Computed values

Crystal & Symmetry & Theory & Result \\
\hline
Li2WF6 & P42/mnm & r²SCAN+U & magnetisation μ$_{0M}$ 0.23 T \\
LaNi2Ge & P63/mmc & r2SCAN & interband imaginary permittivity ε″ at 0.5 eV 47; interband imaginary permittivity ε″ at 0.75 eV 36; interband imaginary permittivity ε″ at 1 eV 17; interband imaginary permittivity ε″ at 1.25 eV 15; interband imaginary permittivity ε″ at 1.5 eV 16; interband imaginary permittivity ε″ at 2 eV 13 \\
dravite (NaMg$_{3}$Al$_{6}$Si$_{6}$O$_{31}$B$_{3}$H$_{4}$) & - & r2SCAN & average Bader volume per Na atom 8.8 Å3; average Bader volume per Mg atom 4.5 Å3; average Bader volume per Al atom 3.2 Å3; average Bader volume per H atom 2.8 Å3; average Bader volume per Si atom 2.7 Å3; average Bader volume per B atom 1.4 Å3 \\
In$_{2}$Na$_{2}$GeSe$_{6}$ & No. 9 & r²SCAN+rVV10 & d$_{NN}$(Ge–Se) 2.34 angstrom; d$_{NN}$(In–Se) 2.57 angstrom; d$_{NN}$(Na–Se) 2.85 angstrom \\
ZnIrFe & No. 44 & r2SCAN & absorption cross section per particle volume (C$_{abs}$/V) for a small sphere immersed in water, 400 to 700 nm 13 μm²/μm³; absorption cross section per particle volume (C$_{abs}$/V) for a small sphere immersed in water, 700 to 1350 nm 5.0 μm²/μm³ \\
TiPt5Zn2 & I4/mmm & r2SCAN & wavelength of the reflectance dip 450 nm; reflectance at the dip 60 % \\
Sc2InP & R-3m & r2SCAN & modulus of rigidity 41.2 GPa; Young's modulus 104 GPa; Poisson's ratio (μ) 0.26; ρ 4.46 g cm⁻³; B 73.0 GPa; universal anisotropy index A^U 1.1 \\
FeMnLiO$_{4}$ & No. 74 & r²SCAN+U & ΔH$_{f}$ -1.9 eV per atom \\
C$_{6}$H$_{12}$PN$_{3}$S & No. 160 & r²SCAN+rVV10 & principal EFG component V$_{zz}$ at the S site 18.7 ×10²¹ V/m²; EFG asymmetry parameter η at the S site 0.00; absolute value of the nuclear quadrupole coupling constant of sulfur 31.4 MHz; frequency of the uppermost S NQR line 15.7 MHz \\
MgK$_{6}$H$_{8}$ & No. 225 & HSE06 & computed band gap 3.4 eV \\
PbPdPr & No. 189 & r2SCAN & elastic modulus c$_{11}$ 132 GPa; elastic modulus c$_{12}$ 53.2 GPa; elastic modulus c$_{13}$ 68.7 GPa; elastic modulus c$_{33}$ 114 GPa; elastic modulus c$_{44}$ 42.2 GPa \\
Ir5PdAl6 & Cmmm & r2SCAN & interband imaginary permittivity ε″ at 0.5 eV 91; interband imaginary permittivity ε″ at 0.75 eV 41; interband imaginary permittivity ε″ at 1 eV 28; interband imaginary permittivity ε″ at 1.25 eV 23; interband imaginary permittivity ε″ at 1.5 eV 18; interband imaginary permittivity ε″ at 2 eV 12 \\